Computed values

Calculations on a surface Ru atom (bonded to 6 Al and 4 Ru, and to C of the adsorbate; 0.1 Å above the adsorbate-free surface's top heavy atom) beside intact adsorbed NiCp2 on bare RuAl(110) (coverage 1.00 per nm²) with r2SCAN ΔSCF on r2SCAN+rVV10 geometries (remark: its lab check passed, but had no case like this; partly dissociated, with a bond stretched by over 18%) yield a Ru 3d5/2 binding energy shift relative to the substrate peak of 0.09 eV, a Ru 3d5/2 CLS in the initial-state approximation, relative to the substrate peak of 0.21 eV and a Ru 3d5/2 final-state shift vs. the substrate line of -0.12 eV.